Simulation summary

## SrCa2Zn2 (space group I4/mmm), (100) surface, 9.8 Å film
hybrid DFT (HSE06) results
remark: doubtful: it includes the strain energy of another functional's geometry
surface energy: 0.47 J/m^2

## SnHgS2 (space group R-3m), (11-20) surface, 5.4 Å film
DFT (r2SCAN) results
surface energy: 0.45 J/m^2

## HfTaB4 (space group P6/mmm), (11-20) face, thickness t = 6.2 Å
r2SCAN+SOC results
surface energy: 2.99 J/m^2

## SrScHfPt2 (space group I-4m2), (100) face, thickness t = 6.8 Å
r2SCAN+SOC results
surface energy: 1.40 J/m^2

## KVSe2 (space group P63/mmc), (11-20) face, thickness t = 3.5 Å
MACE-MPA-0+D3(BJ) (machine-learned potential) results
remark: doubtful: the cells may differ in a second way, such as a distortion that only some of them made, so their differences needn't come from the stated change
surface energy: 0.58 J/m^2

## La3Cu (space group Imm2), (100) face, thickness t = 7.2 Å
HISS results
remark: doubtful: it includes the strain energy of another functional's geometry
surface energy: 0.81 J/m^2

## PrFe2Si2 (space group I4/mmm), (101) surface, 3.6 Å film
PBEsol+SOC results
surface energy: 1.90 J/m^2

## FrRbCu2Te2 (space group Cm), (010) face, thickness t = 4.3 Å
PET-MAD-S 1.6 (machine-learned potential) results
surface energy: 0.42 J/m^2

## NiAlNO (space group P4/nmm), (101) face, thickness t = 6.3 Å
HSE12s results
remark: doubtful: it includes the strain energy of another functional's geometry
surface energy: 1.05 J/m^2

## ZrNb3CN3 (space group P3m1), (11-20) surface, 7.6 Å film
r2SCAN+SOC results
remark: doubtful: it includes the strain energy of another functional's geometry
surface energy: 2.80 J/m^2

## NbAu4 (space group I4/mmm), (001) surface, 10.2 Å film
PET-OMat-S (machine-learned potential) results
surface energy: 0.75 J/m^2

## Mo5Ag (space group C2/m), (100) face, thickness t = 7.7 Å
PET-MAD-S 1.6 (machine-learned potential) results
surface energy: 2.71 J/m^2

## Ga2Al2N3P (space group R3m), (11-20) face, thickness t = 8.2 Å
BEEF-vdW results
remark: doubtful: it includes the strain energy of another functional's geometry
surface energy: 0.88 J/m^2

## MnGaAl2 (space group I4/mmm), (100) face, thickness t = 5.6 Å
PET-OMat-S (machine-learned potential) results
surface energy: 1.31 J/m^2

## TiCoSi (space group P21/m), (010) face, thickness t = 7.3 Å
vdW-DF2 results
remark: doubtful: it includes the strain energy of another functional's geometry
surface energy: 2.12 J/m^2

## Ge2Bi2Se5 (space group Cm), (010) face, thickness t = 5.7 Å
DFT (r2SCAN) results
surface energy: 0.10 J/m^2

## Sc3RhIn3Sn2 (space group P-62m), (10-10) face, thickness t = 19.0 Å
HISS results
remark: doubtful: it includes the strain energy of another functional's geometry
surface energy: 0.81 J/m^2

## YRu2CP (space group Cmcm), (100) face, thickness t = 3.7 Å
DFT (r2SCAN) results
surface energy: 1.94 J/m^2

## MgCdZn2O4 (space group I-4m2), (100) surface, 4.4 Å film
DFT (r2SCAN) results
surface energy: 0.72 J/m^2

## fluorite-type radium difluoride, (311) face, thickness t = 9.5 Å
hybrid DFT (HSE06) results
surface energy: 0.64 J/m^2

## Ti2AlN (space group P63/mmc), (10-10) face, thickness t = 12.8 Å
DFT (LDA) results
remark: doubtful: it includes the strain energy of another functional's geometry
surface energy: 2.99 J/m^2

## Pt2Pd4In (space group C2/m), (100) face, thickness t = 8.6 Å
PET-MAD-S 1.6 (machine-learned potential) results
surface energy: 1.93 J/m^2

## Zr2Ni2GeSb (space group I-42d), (110) face, thickness t = 6.3 Å
DFT (r2SCAN) results
surface energy: 1.64 J/m^2

## CsBi2F7 (space group Cmmm), (100) face, thickness t = 10.9 Å
DFT (PBEsol) results
surface energy: 0.25 J/m^2